First-principles data

Q: What does RPBE give for Si-site C at the coincidence heterointerface of CoSi₂(111) (Si termination) with TaN(0001) (WC prototype, Ta termination) (0.86 nm² of interface per solute atom, surface cell ratio 7:12, relative rotation 10.9°, residual TaN strain -2.2% / -2.2%) (remark: the same calculation in r2SCAN missed its lab check; an idealized interface, with no sites tried inside the TaN; the conductor would break within itself first)?
A: The free-surface minus interface segregation energy per solute atom (Rice-Wang, negative = embrittling), with the solute on the TaN fracture surface is 0.25 eV.

Task: estimate the collision-limit rate theory on r2SCAN-D4//ωB97X-D3(BJ) result for the exchange reaction In(CH₃)₃(g) + Al(C₂H₅)₃(g) → In(C₂H₅)(CH₃)₂(g) + Al(C₂H₅)₂(CH₃)(g) (remark: not checked against measurements; no saddle was found, and the real rate may be far lower).
Answer: upper bound on log10(k∞/cm³ molecule⁻¹ s⁻¹) at 100 °C -9.6, upper bound on log10(k∞/cm³ molecule⁻¹ s⁻¹) at 200 °C -9.6, upper bound on log10(k∞/cm³ molecule⁻¹ s⁻¹) at 300 °C -9.5 and upper bound on log10(k∞/cm³ molecule⁻¹ s⁻¹) at 400 °C -9.5

Task: estimate the ωB97M-V/SMD//B3LYP-D4 with no outer waters result for aqueous-phase [Fe(CH₃N₅)(OH)(H₂O)₄]2+ (octahedral, sextet, ligand bound by 1 ring N, protonated at ring N; ligand, in any protonation state: 5-aminotetrazolate).
Answer: E(HOMO) -9.831 eV, orbital energy of the possibly diffuse LUMO -1.613 eV, Gibbs energy of solvation in a continuum solvent -879.9 kJ/mol and dipole moment μ about the centre of mass 9.80 D

Q: What does r2SCAN on HSE06 geometries give for the C self-interstitial in 3C-SiC (space group No. 216) (3C polytype, charge +1, spin 1/2, about D2 symmetry, nucleus: Si with 4 C at 1.86 to 1.89 Å, 4.4 Å from the atom with the most spin, mean of 4 alike)?
A: The net spin within the atom's Voronoi cell is 0.011 electrons.

Task: estimate the HSE06 hybrid DFT result for Sb on N's site in wurtzite GaN (space group P63mc) (charge +1, spin 1/2, about C1 symmetry, nucleus: Ga with 4 N at 1.92 to 1.96 Å, 5.01 Å from the atom with the most spin) (remark: the isotropic part lacks core polarization).
Answer: ⁶⁹Ga A-tensor eigenvalue of least magnitude 6.99 MHz, middle principal value of A(⁶⁹Ga) by magnitude 8.26 MHz and largest-magnitude principal value of the ⁶⁹Ga hyperfine tensor 19.9 MHz

Task: estimate the r2SCAN meta-GGA result for an In atom (with a share of the trapped electrons; neighbours O at 2.14 and 2.33 Å; nearest metal Zn at 3.24 Å; 2.86 Å from the defect) at interstitial H (charge -1; as a hydroxyl; nearest metals Ga at 2.3 Å, In at 2.8 Å, In at 2.9 Å, In at 3.2 Å and In at 3.3 Å) in amorphous InGaZnO₄ (remark: not checked against measurements; a learned potential made the glass; it may ionize in a larger cell; metals trap two of the electrons, and in HSE06 such forms are almost never as stable as charge +1; without the cell's charged background, about 0.2 eV higher per unit of positive charge; with the core hole its sign may differ).
Answer: In 1s XPS binding energy shift (initial-state approximation) referenced to the mean of all In sites in the defect-free film -0.07 eV and initial-state In 1s core-level binding energy shift relative to the same atom in the defect-free structure -0.67 eV

Task: estimate the CCSD(T)//ωB97X-D3(BJ) result for the reaction BHFCl(g) + e⁻ → BHF⁺(g) + Cl⁻(g) + e⁻ (remark: not checked against measurements).
Answer: thermodynamic threshold (T = 0 K) 9.67 eV

Q: What does ωB97M-V/SMD//B3LYP-D4 give for the second transition state in the aqueous cleavage of the Si-O bond of Si(OH)3-OSn(OH)3 (a cluster model of a silicate of Sn) by H3PO4 (3 further explicit waters, etchant at 1 mol/L, associative path; at this point: H transfer)?
A: The bond order (Wiberg) of the Si–O linkage to the departing fragment is 0.71, the IAO charge on the central Si atom is 1.85 e and the IAO atomic charge on the departing O atom is -1.02 e.

Q: What does r2SCAN meta-GGA give for a Ga atom (bonded to 4 O at 1.82 to 1.86 Å) in amorphous In-Ga-Zn oxide (In:Ga:Zn = 5:1:3) (defect-free, quenched sample 3) (remark: such values missed their lab check; a learned potential made the glass)?
A: The ⁷¹Ga C_Q is -11.2 MHz and the asymmetry ηQ of the quadrupole coupling tensor is 0.77.

Q: What does LAK on r2SCAN geometries give for an O atom (bonded to 2 Ga and 1 Zn at 1.84 to 1.96 Å) in amorphous In-Ga-Zn-O (In:Ga:Zn = 1:3:2) (pristine structure from quench run 1) (remark: such values missed their lab check; a learned potential made the glass; the sign means little, as η is near 1)?
A: The ¹⁷O QCC (C_Q) is -2.37 MHz.

Task: estimate the r2SCAN + Landauer transport result for the fcc Cu bicrystal boundary of Σ3 asymmetric tilt type, (7 7 1̄1)∥(5̄ 5̄ 13), tilt axis [11̄0] (remark: this method missed its lab check; a lower structure may exist).
Answer: RA product 0.113 fΩ m², mean probability of electron backscattering into the (7 7 1̄1) grain for incidence from that grain 10.8 %, mean probability of electron backscattering into the (5̄ 5̄ 13) grain for incidence from that grain 11.9 % and Landauer conductance per unit cross-sectional area 0.9993 ×10¹⁵ S/m²

Task: estimate the r2SCAN+rVV10//rev-vdW-DF2 result for the reaction Ti(N(CH3)2)* + H* → Ti* + HN(CH3)2* on Si-terminated TiSi(210) (axes b < c < a) (remark: the same calculation in rev-vdW-DF2 missed its lab check; the saddle is only one stage's, and another may be higher; DFT didn't follow the whole path).
Answer: energy barrier measured from the isolated adsorbed reactants 1.69 eV

Q: What does ωB97X-D3(BJ) give for gaseous Ta(SiBrCl2)Br4?
A: The μ_tot is 0.31 D.

Task: estimate the r2SCAN meta-GGA result for cleavage fracture on (110) planes in Pt (space group No. 225) (cleaved between atomic layers spaced 1.39 Å apart) (remark: a lower, probably false magnetic state was set aside).
Answer: unrelaxed E_sep (opening δ = 0.15 Å) 0.128 J/m^2, unrelaxed E_sep (opening δ = 0.3 Å) 0.425 J/m^2, unrelaxed E_sep (opening δ = 0.45 Å) 0.805 J/m^2, unrelaxed E_sep (opening δ = 0.6 Å) 1.215 J/m^2, unrelaxed E_sep (opening δ = 0.8 Å) 1.761 J/m^2 and unrelaxed E_sep (opening δ = 1.05 Å) 2.387 J/m^2

Task: estimate the PBE0-D3(BJ) result for the gas-phase reaction Co(vtms)(CO)2(NO) → Co(vtms)(CO)(NO) + CO (vtms: vinyltrimethylsilane).
Answer: Co-C internuclear distance to the outgoing ligand in the undissociated reactant 1.786 Å, Wiberg-Mayer bond order to the leaving group (total) 0.71, relaxed stretching force constant of the bond being broken 242 N/m, QTAIM charge of the leaving ligand in the reactant -0.16 e and De to unrelaxed fragments 173 kJ/mol

Task: estimate the ωB97M-V/SMD//B3LYP-D4 result for the aqueous cleavage of the Si-Si bond of Si(SiH3)(CH3)(OH)-SiH3 (a cluster model of silicon with carbon) by OH⁻ (3 additional explicit water molecules, 1 M etchant, associative mechanism) (remark: this method missed its lab check; B3LYP-D4 and ωB97M-V disagree, so the saddle may be misplaced).
Answer: in vacuo electronic energy contribution to the free energy of activation at 25 °C 54.5 kJ/mol, ΔΔG‡_solv (continuum model, 25 °C) 1.4 kJ/mol, ZPE contribution to ΔG‡ at 25 °C -3.3 kJ/mol, thermal enthalpy part of the Gibbs energy barrier at 25 °C -1.4 kJ/mol and −TΔS contribution to ΔG‡ at 25 °C 1.5 kJ/mol

Q: What does r2SCAN meta-GGA give for wurtzite GaN containing 25 at.% yttrium relative to total cations (unstressed, one Ga₃₆Y₁₂N₄₈ SQS, uniform polarity inversion across the flat-layer hexagonal state) (remark: not checked against measurements)?
A: The energy barrier for polarization reversal is 317.5 meV per formula unit and the energy of the switched state relative to the initial state, with the dopant sites unchanged is 9.6 meV per formula unit.

Task: estimate the r2SCAN+rVV10 result for a slab model of the orthorhombic Pca21 Hf₀.₅Zr₀.₅O₂ (111) surface (free-standing, 5 cation layers) ([001] polar axis, alternating Hf/Zr cation planes, OH⁻ adsorption on the positive face and H⁺ adsorption on the negative face, 3 of each per 91 Å² (1×2) cell) (remark: not checked against measurements; includes the effect of the field from its faces' net charge).
Answer: excess stress per surface in the direction of the 7.14 Å cell edge (positive values tensile) 4.79 N/m, excess stress per surface transverse to the 7.14 Å cell edge (positive values tensile) 3.20 N/m and magnitude of the excess stress σxy per face (x along the 7.14 Å cell edge) 0.18 N/m

Q: What does PBE0-D3(BJ) give for the gas-phase reaction Mo(NtBu)2(StBu)2 → Mo(NtBu)2(StBu) + StBu (remark: not checked against measurements)?
A: The reaction enthalpy for bond cleavage at 298 K is 335.7 kJ/mol and the reaction entropy at 298 K and 1 bar is 212 J/(mol K).

Q: What does scalar-relativistic r2SCAN give for an isolated system of one neutral arsenic atom and one neutral lead atom (lowest-energy state found, μ > 0 for Pb(δ+) polarity)?
A: The electric dipole moment at an internuclear distance of 0.35 Å is -2.72 D, the electric dipole moment at an internuclear distance of 0.4 Å is -3.51 D, the electric dipole moment at an internuclear distance of 0.45 Å is -0.43 D, the electric dipole moment at an internuclear distance of 0.5 Å is 2.50 D, the electric dipole moment at an internuclear distance of 0.6 Å is 0.87 D and the electric dipole moment at an internuclear distance of 0.7 Å is 0.79 D.

Task: estimate the r2SCAN+rVV10 result for MeOH adsorbed on hydroxylated wurtzite ZnO(0001), with 5.6 bridging OH per nm² (0.92 intact molecules per nm²) (remark: the slab has an unscreened polarization field; a bond of the surface opens).
Answer: shortest bond from adsorbate O to surface Zn 2.04 Å, r_min(H···O), hydrogen bond O–H···O with adsorbate as H donor 1.42 Å, maximum change in O–H bond length upon adsorption 0.105 Å, maximum change in C–H bond length upon adsorption 0.006 Å and maximum change in C–O bond length upon adsorption 0.000 Å

Q: What does HSE06 hybrid DFT give for S on N's site in Al7BN8 (space group Cm) (an ordered alloy, on the 2a site with 1 B + 3 Al neighbours at a mean 1.83 Å, with the pure elements as reservoirs) (remark: a lower state may be missing; not checked against measurements)?
A: The defect formation enthalpy with the Fermi energy at midgap is 1.70 eV, the favored charge state for the Fermi level at the gap center is 1 e and the formation energy E_f of the defect with charge +1 for a Fermi level at the top of the valence band is -0.83 eV.

Task: estimate the B3LYP-D4/C-PCM result for the second transition state in the aqueous cleavage of the Si-Si bond of SiH2(OH)-SiH2CH3 (a cluster model of carbon-doped silicon) by F⁻ (3 further explicit waters, etchant at 1 mol/L, associative path; at this point: Si-Si breaks).
Answer: interatomic distance r(Si-Si) for the bond to the departing group 3.213 Å and magnitude of the imaginary wavenumber 66 1/cm

Task: estimate the PBEsol ΔSCF on r2SCAN geometries result for an added Cl atom (bonded to 2 W at 2.57 to 2.58 Å and 2 Hf at 2.74 to 2.96 Å; 2.1 Å into the monoclinic HfO2(010) from the electrode's outer plane) at Cl on O's site (2.1 Å into the monoclinic HfO2(010) from the electrode's outer plane) in a stack of monoclinic HfO2(010) between W(110) electrodes with 5.6 more O per nm² (remark: atoms' shifts narrowly missed their lab check; one small model of the interface; includes a wider rearrangement of the stack; atoms move off their sites; the oxide's binding energies are probably too high).
Answer: EB(Cl 2p3/2) relative to EF, calibrated to one measured peak 199.91 eV

Q: What does r2SCAN+rVV10 give for EtSH adsorbed on bare bixbyite Y2O3(111) (0.52 intact molecules per nm²) (remark: not checked against measurements; at best metastable, as a reacted form is lower in r2SCAN+rVV10)?
A: The adsorption energy E_ads (negative = exothermic) is -1.08 eV.

Task: estimate the transition-state theory with Eckart tunneling on r2SCAN-D4//ωB97X-D3(BJ) result for the gas-phase silylation Ti(N(CH3)2)2Cl2 + SiH4 → Ti(N(CH3)2)2(SiH3)Cl + HCl (remark: not checked against measurements).
Answer: common logarithm of the high-pressure limiting rate coefficient in cm³ molecule⁻¹ s⁻¹ at 100 °C -39.3, common logarithm of the high-pressure limiting rate coefficient in cm³ molecule⁻¹ s⁻¹ at 200 °C -33.9, common logarithm of the high-pressure limiting rate coefficient in cm³ molecule⁻¹ s⁻¹ at 300 °C -30.2 and common logarithm of the high-pressure limiting rate coefficient in cm³ molecule⁻¹ s⁻¹ at 400 °C -27.7

Task: estimate the ωB97M-V//r2SCAN+rVV10 result for the reaction Ru(dmbd)(CO)3 → Ru(dmbd)(CO)2* + CO (Ru(dmbd)(CO)3 = tricarbonyl(2,3-dimethylbutadiene)ruthenium) at a full inhibitor layer of acetic acid (bound by AcOH + OH* → C2H3O2* + H2O; 0.7 per nm²) on methylated amorphous SiO₂ with 2.8 Si-CH₃/nm² and 1.4 OH/nm² (model of SiOCH) (simulation cell cross-section 1.45 nm²) (remark: not checked against measurements; one patch of a glass that a learned potential made; the slab may have a lower form).
Answer: energy change of reaction from isolated reactants to adsorbed products 0.64 eV and reaction energy to the fully separated products, referenced to the separated reactants 0.89 eV

Task: estimate the LC-ωPBE-D3(BJ)/SMD//B3LYP-D4 with no outer waters result for the aqueous conversion of [Fe(C2H8N2)(H2O)4]²⁺ (octahedral, quintet, ligand bound by 2 amine N) to [Fe(C2H8N2)(H2O)5]²⁺ (octahedral, quintet, ligand bound by 1 amine N) (balanced by liquid water; ligand, in any protonation state: ethylenediamine) (remark: not checked against measurements).
Answer: standard-state Gibbs free energy change (25 °C) 41.0 kJ/mol

Task: estimate the RPBE//r2SCAN+rVV10 result for the etch step *NH + HF(g) → F (on 1 Ti) + *NH-H (HF splitting its H-F bond; once the site has reacted with 1 HF) on clean TiN(100) slab (1.16 nm^2 surface supercell) (remark: not checked against measurements; a barrierless path may exist; a higher saddle may lie on the way).
Answer: activation energy from the adsorbed state 0.82 eV, transition-state energy vs. reactants at infinite separation 0.19 eV and Ea,rev 0.48 eV

Q: What does DFT-LDA give for wurtzite Al0.75Sc0.25N with Hf on 6.25% of the cation sites and compensating vacancies on 2.08% of the cation sites ((0001) film at -3% biaxial strain, one quasi-random Al32Sc12Hf3N48 cell) (remark: the same calculation in HSE06 missed its lab check)?
A: The computed energy gap (counting any defect levels) is 2.37 eV.

Task: estimate the HSE06//r2SCAN+rVV10 result for the removal of one surface atom as GeI(g) on Ge(111), with one H on each top Ge atom, after replacing 4.8 H per nm² by I (1.25 nm² cell) (remark: not checked against measurements; an upper bound).
Answer: energy cost of removal at the easiest site found, with any ligands abstracted from the surface 4.50 eV

Q: What does optB88-vdW//r2SCAN+rVV10 give for the reaction [C4H11O3Si]* + Mo(CO)6 → [C4H11O3Si]Mo(CO)5* + CO at a full inhibitor layer of butyltrihydroxysilane (bound by Si(nBu)(OH)3 → SiC4H11O3* + ½ H2; 5.4 per nm²), less one molecule per cell, on bare W(110) (1.48 nm² cell) (remark: not checked against measurements; the reference layer relaxed to a lower form; the separated products may be too high)?
A: The reaction energy to the fully separated products, referenced to the separated reactants is 1.30 eV.